{"compound": "tetragonal thorium germanate (ThGeO4)", "space_group": "I41/a", "method": "DFT-r2SCAN", "mean on-site interatomic force constant (IFC) for Th [N/m]": 286, "mean on-site interatomic force constant (IFC) for Ge [N/m]": 527, "mean on-site interatomic force constant (IFC) for O [N/m]": 219}
{"compound": "SrSc2O4", "space_group": "Fd-3m", "system": "electrons", "method": "HSE06 + spin-orbit coupling", "300 K Seebeck coefficient when doped to 1e+18 carriers per cubic centimeter [uV/K]": -532, "300 K Seebeck coefficient when doped to 1e+19 carriers per cubic centimeter [uV/K]": -335, "300 K Seebeck coefficient when doped to 1e+20 carriers per cubic centimeter [uV/K]": -153, "300 K Seebeck coefficient when doped to 1e+21 carriers per cubic centimeter [uV/K]": -43}
{"compound": "Ba2B2O5", "space_group": "P-1", "method": "DFT-r2SCAN", "band center of the strongest IR absorption [1/cm]": 1346, "intensity of the strongest IR band [km/mol]": 2713, "total infrared absorption intensity [km/mol]": 6940, "highest infrared-active longitudinal optical mode frequency [1/cm]": 1470}
{"compound": "MgMn(CO3)2", "space_group": "R-3", "method": "r2SCAN+U", "remark": "without LO-TO splitting", "ω_max(Γ) [1/cm]": 1443}
{"compound": "Zr2TiPt4Sb4", "space_group": "I-42m", "method": "DFT-r2SCAN", "average energy of the polar longitudinal-optic modes [meV]": 25}
{"compound": "monoclinic monopotassium phosphoramidate (KPO3NH3)", "space_group": "P21/c", "system": "p-type carriers", "method": "r2SCAN + spin-orbit coupling", "remark": "The holes are so heavy that they may hop rather than move in bands, which the calculation assumes", "300 K Seebeck coefficient when doped to 1e+18 carriers per cubic centimeter [uV/K]": 802, "300 K Seebeck coefficient when doped to 1e+19 carriers per cubic centimeter [uV/K]": 603, "300 K Seebeck coefficient when doped to 1e+20 carriers per cubic centimeter [uV/K]": 405, "300 K Seebeck coefficient when doped to 1e+21 carriers per cubic centimeter [uV/K]": 210}
{"compound": "La2AuAs2O", "space_group": "C2/m", "method": "r2SCAN + spin-orbit coupling", "remark": "The undoped crystal's own electrons and holes change the coefficient by 10 μV/K or more up to 10¹⁹ per cm³ at 300 K, up to 10²⁰ at 600 K and up to 10²⁰ at 900 K, and the second set's often at heavier doping and lower temperature too. Those values, of which some even have their sign reversed, hang on the gap, and on giving electrons and holes the same relaxation time. r2SCAN usually makes a gap too narrow. HSE06 gives these bands a gap of 0.27 eV", "intrinsic carrier density at 300 K [per cm³]": 1.7e+18, "intrinsic carrier density at 600 K [per cm³]": 1.7e+19, "intrinsic carrier density at 900 K [per cm³]": 4.8e+19}
{"compound": "orthorhombic hafnium oxide (HfO2)", "space_group": "Pca21", "system": "300 K", "method": "DFT-r2SCAN", "cubic anharmonic force as a percentage of the harmonic force at classical thermal displacements": 12, "percent 4-phonon contribution to τ⁻¹ of heat-carrying phonons": 3, "off-diagonal contribution to lattice thermal conductivity in percent": 3}